{"compound": "MgFeRh2", "space_group": "Fm-3m", "method": "DFT (r2SCAN)", "d ln M/d ln V": 0.44, "bulk modulus of elasticity [GPa]": 171}
{"compound": "LaMn₂Si₂", "space_group": "I4/mmm", "method": "DFT (r2SCAN)", "d ln M/d ln V": 0.69, "bulk modulus of elasticity [GPa]": 86.6}
{"compound": "ZrTi₂Bi", "space_group": "Cmcm", "method": "DFT (r2SCAN)", "d ln M/d ln V": 1.53, "bulk modulus of elasticity [GPa]": 106}
{"compound": "MnPS", "space_group": "P21/c", "method": "DFT (r2SCAN)", "d ln M/d ln V": 1.22, "bulk modulus of elasticity [GPa]": 105}
{"compound": "Ba₈IrF₂", "space_group": "C2/m", "method": "r2SCAN+rVV10", "d ln M/d ln V": -0.48, "bulk modulus of elasticity [GPa]": 11.6}
{"compound": "Ti₄CoAu", "space_group": "P4/mmm", "method": "DFT (r2SCAN)", "d ln M/d ln V": 2.28, "bulk modulus of elasticity [GPa]": 144}
{"compound": "YSc₇", "space_group": "Immm", "method": "DFT (r2SCAN)", "d ln M/d ln V": 0.56, "bulk modulus of elasticity [GPa]": 51.8}
{"compound": "Ba₆Os₂ON₆", "space_group": "R3̄", "method": "DFT (r2SCAN)", "d ln M/d ln V": 0.00, "bulk modulus of elasticity [GPa]": 58.6}
{"compound": "Zr₂VMn₃", "space_group": "R3̄m", "method": "DFT (r2SCAN)", "d ln M/d ln V": 1.50, "bulk modulus of elasticity [GPa]": 86.1}
{"compound": "AgCrIrO₆", "space_group": "P3̄1c", "method": "DFT (r2SCAN)", "d ln M/d ln V": 0.58, "bulk modulus of elasticity [GPa]": 88.4}
{"compound": "Cu2Cr3SnS8", "space_group": "R-3m", "method": "DFT (r2SCAN)", "d ln M/d ln V": 0.60, "bulk modulus of elasticity [GPa]": 91.2}
{"compound": "ZrTi₂Ge", "space_group": "Cmcm", "method": "DFT (r2SCAN)", "d ln M/d ln V": 1.70, "bulk modulus of elasticity [GPa]": 126}
{"compound": "Sc2Fe2Ge2C", "space_group": "C2/m", "method": "DFT (r2SCAN)", "d ln M/d ln V": 1.17, "bulk modulus of elasticity [GPa]": 121}
{"compound": "FeIr₄Ga₃", "space_group": "P4/mmm", "method": "DFT (r2SCAN)", "d ln M/d ln V": 0.71, "bulk modulus of elasticity [GPa]": 249}
{"compound": "MoCr₂PtN", "space_group": "P4/mmm", "method": "DFT (r2SCAN)", "d ln M/d ln V": 1.31, "bulk modulus of elasticity [GPa]": 219}
{"compound": "TbCr₂Si₂", "space_group": "I4/mmm", "method": "DFT (r2SCAN)", "remark": "4f moments left out", "d ln M/d ln V": 1.06, "bulk modulus of elasticity [GPa]": 102}
{"compound": "La6Ru2Rh", "space_group": "C2/m", "method": "DFT (r2SCAN)", "d ln M/d ln V": 6.04, "bulk modulus of elasticity [GPa]": 18.1}
{"compound": "Eu5Si3", "space_group": "I4/mcm", "method": "DFT (r2SCAN)", "d ln M/d ln V": 0.00, "bulk modulus of elasticity [GPa]": 38.6}
{"compound": "Sc₅Zr₃", "space_group": "Pmn2₁", "method": "DFT (r2SCAN)", "d ln M/d ln V": 0.93, "bulk modulus of elasticity [GPa]": 69.1}
{"compound": "CoGaRhS₄", "space_group": "P4₁22", "method": "DFT (r2SCAN)", "d ln M/d ln V": 0.90, "bulk modulus of elasticity [GPa]": 110}
{"compound": "Cu₃Mn₃O₈", "space_group": "R3̄m", "method": "r2SCAN+U", "d ln M/d ln V": 0.86, "bulk modulus of elasticity [GPa]": 172}
{"compound": "SrLaSi2", "space_group": "Amm2", "method": "DFT (r2SCAN)", "d ln M/d ln V": 2.94, "bulk modulus of elasticity [GPa]": 55.9}
{"compound": "ZrCo₆Si₄", "space_group": "P6̄m2", "method": "DFT (r2SCAN)", "d ln M/d ln V": 5.12, "bulk modulus of elasticity [GPa]": 209}
{"compound": "V4RuGa", "space_group": "P4/mmm", "method": "DFT (r2SCAN)", "d ln M/d ln V": 2.43, "bulk modulus of elasticity [GPa]": 184}
{"compound": "LaCoPN", "space_group": "P4/nmm", "method": "DFT (r2SCAN)", "d ln M/d ln V": 2.97, "bulk modulus of elasticity [GPa]": 162}
{"compound": "MnNi₄Al₃", "space_group": "R3̄m", "method": "DFT (r2SCAN)", "d ln M/d ln V": 0.55, "bulk modulus of elasticity [GPa]": 169}
{"compound": "Zr₂Co₂Sn", "space_group": "Cmmm", "method": "DFT (r2SCAN)", "d ln M/d ln V": 1.28, "bulk modulus of elasticity [GPa]": 121}
{"compound": "Cu3GeO4", "space_group": "Pmn21", "method": "DFT (r2SCAN)", "d ln M/d ln V": 0.06, "bulk modulus of elasticity [GPa]": 85.6}
{"compound": "PrCr₂Al₂₀", "space_group": "Fd3̄m", "method": "DFT (r2SCAN)", "remark": "4f moments left out", "d ln M/d ln V": 3.01, "bulk modulus of elasticity [GPa]": 91.4}
{"compound": "Sc₂HfN₂", "space_group": "R3̄m", "method": "DFT (r2SCAN)", "d ln M/d ln V": 0.16, "bulk modulus of elasticity [GPa]": 142}
{"compound": "Mn₄PdS₈", "space_group": "C2/m", "method": "DFT (r2SCAN)", "d ln M/d ln V": 0.48, "bulk modulus of elasticity [GPa]": 53.3}
{"compound": "alpha″-Fe₈N", "method": "DFT (r2SCAN)", "d ln M/d ln V": 0.48, "bulk modulus of elasticity [GPa]": 195}